Simulation summary

We ran r2SCAN+rVV10 on P-3m1 Sb2Te(0001) on P42/mnm FeGa3(111) (remark: this method failed a lab check: work of separation) and found that its work of separation is 1.38 J/m². When Ba2SnO4 (001) [I4/mmm] on top of RuSb2 (101) [Pnnm] is calculated with r2SCAN+rVV10, the work of separation is 0.673 J/m², the shortest distance across is 2.15 Å and the interface dipole is -2.46 eV. When P63/mmc Dy(0001) on C2/m TaTe2(20-1) is calculated with r2SCAN+rVV10, the work of separation is 2.48 J/m², the shortest distance across is 3.01 Å and the contact potential is -1.69 eV. When NbAs2 (20-1) [C2/m] on top of CaCN2 (01-12) [R-3m], fit 2 is calculated with r2SCAN+rVV10 (remark: this method failed a lab check: work of separation), the work of separation is 0.510 J/m². We ran r2SCAN+rVV10 on K (110) [Im-3m] on top of Ti3Al (20-21) [P63/mmc] and found that its work of separation is 0.899 J/m², its shortest distance across is 3.31 Å and its contact potential is -1.76 eV. When I4/mmm CsAuCl3(112) on Pm-3m BaSnO3(110) is calculated with r2SCAN+rVV10, the work of separation is 0.726 J/m², the shortest distance across is 2.02 Å and the interface dipole is 0.136 eV. When YbIn (100) [Pm-3m] on top of Cu (100) [Fm-3m], fit 3 is calculated with r2SCAN+rVV10, the work of separation is 2.64 J/m², the shortest distance across is 2.95 Å and the contact potential is -1.43 eV. We ran r2SCAN+rVV10 on Pm-3m YZn(100) on Fm-3m Cu(100), fit 3 and found that its work of separation is 3.46 J/m², its shortest distance across is 2.42 Å and its contact potential is -0.284 eV. When ZnF2 (100) [P42/mnm] on top of InBO3 (10-14) [R-3c] is calculated with r2SCAN+rVV10, the work of separation is 1.02 J/m², the shortest distance across is 1.90 Å and the interface dipole is 0.393 eV. When AlSb (110) [F-43m] on top of LaGaO3 (001) [Pnma] is calculated with r2SCAN+rVV10, the work of separation is 1.37 J/m², the shortest distance across is 1.75 Å and the interface dipole is 0.884 eV. When Si2N2O (010) [Cmc21] on top of HgCdTe2 (001) [P-4m2] [zincblende (100)] is calculated with r2SCAN+rVV10, the work of separation is 0.631 J/m², the shortest distance across is 2.18 Å and the interface dipole is 1.42 eV. We ran r2SCAN+rVV10 on Fm-3m HoTe(100) on Fm-3m LaS(100) and found that its work of separation is 1.05 J/m², its shortest distance across is 2.66 Å and its contact potential is 1.46 eV. When Yb3Si5 (10-10) [P-62m] on top of CdSe (10-10) [P63mc] is calculated with r2SCAN+rVV10 (remark: this method failed a lab check: work of separation), the work of separation is 1.31 J/m². We ran r2SCAN+rVV10 on P4/nmm SmSF(001) on P63mc ZnO(11-20) and found that its work of separation is 1.65 J/m², its shortest distance across is 2.27 Å and its interface dipole is 0.837 eV. We ran r2SCAN+rVV10 on Fm-3m ScB12(100) on Fd-3m LiGa(111) and found that its work of separation is 1.99 J/m², its shortest distance across is 2.00 Å and its contact potential is 1.90 eV. When Ag (111) [Fm-3m] on top of Ca2PI (0001) [R-3m] is calculated with r2SCAN+rVV10 (remark: this method failed a lab check: work of separation), the work of separation is 0.299 J/m². We ran r2SCAN+rVV10 on C2/m TiO(20-1) on C2/m CuAl(001), fit 2 and found that its work of separation is 2.57 J/m², its shortest distance across is 2.08 Å and its contact potential is -1.55 eV. When Ti5Si3 (10-10) [P63/mcm] on top of Pd (111) [Fm-3m], fit 2 is calculated with r2SCAN+rVV10, the work of separation is 5.32 J/m², the shortest distance across is 2.36 Å and the contact potential is -1.35 eV. When Cmcm NiB(010) on F-43m BN(100) is calculated with r2SCAN+rVV10 (remark: this method failed a lab check: work of separation), the work of separation is 1.67 J/m². When SrMoO4 (101) [I41/a] on top of AgScO2 (0001) [R-3m] is calculated with r2SCAN+rVV10, the work of separation is 1.28 J/m², the shortest distance across is 2.19 Å and the interface dipole is 0.119 eV. We ran r2SCAN+rVV10 on R-3m B6P(10-11) on F-43m InP(110) and found that its work of separation is 2.28 J/m², its shortest distance across is 2.01 Å and its interface dipole is 1.03 eV. We ran r2SCAN+rVV10 on Zn(0001) on KBr(001) (rock salt structure) (remark: this method failed a lab check: a work of adhesion's change between two substrates) and found that its work of separation is 0.300 J/m², its work of adhesion (at most twice the metal's surface energy) is 0.299 J/m² and its contact angle is 119 degrees. We ran r2SCAN+rVV10 on Tc (10-10) [P63/mmc] on top of HfO2 (11-1) [P21/c] (remark: this method failed a lab check: work of separation) and found that its work of separation is 1.74 J/m². We ran r2SCAN+rVV10 on MgO (100) [Fm-3m] on top of GaAs (110) [F-43m] and found that its work of separation is 0.301 J/m², its shortest distance across is 3.05 Å and its interface dipole is -0.102 eV.